With HSE06, we obtain for T′-lanthanum cuprate a calculated min. direct gap of 2.63 eV, a D_calc of 6.72 g/cm3 and a formation energy ΔE_cp relative to the most competing phases of -4 meV per atom. Experiment gives La2CuO4 (Cmce) a density of 7.03 g/cm³ (single crystal, annealed in N2).